## HfZrO4 (Pc), Zn migration by the interstitial mechanism, an ordered alloy, path: the lowest for long-range travel along one line, charge 0
r²SCAN results
remark: a rival form or path lies close; not checked against measurements
migration volume ΔVm = ∂Em/∂P: 4.3 Å³
dE_m/dε for in-plane biaxial strain, (001) plane (ε > 0 in tension): -151 meV/%
slope of the hopping barrier versus tensile strain for uniaxial loading along [100]: -112 meV/%

## amorphous-phase InGaZnO4, O atom (bonded to 2 In and 2 Ga at 1.88 to 2.38 Å), defect-free, melt-quenched sample 6
LAK on r²SCAN geometries results
remark: such values missed their lab check; a learned potential made the glass
electric quadrupole coupling constant C_Q of the O-17 nucleus: -3.14 MHz

## Zn_2/α-Al2O3(0001) (clean surface), adsorbed without reacting with the surface
r²SCAN+rVV10 results
remark: this method missed its lab check; may include a change of the surface itself; a much lower form may have been missed
energy of the heaped or upright form less the flat-lying form: 1.61 eV

## cubic BN (#216), hydrogen at an interstitial site next to silicon at the boron position, energetically preferred configuration in each charge state
HSE results
remark: the pair may not be bound; not checked against measurements
trap level Et − Ev (2+/0): 2.45 eV
shift per unit pressure of the (+2/0) defect level measured from the valence band edge, ET − EV: -6 meV/GPa
pressure dependence of the (+2/0) level depth below EC, d(EC − ET)/dP: 9 meV/GPa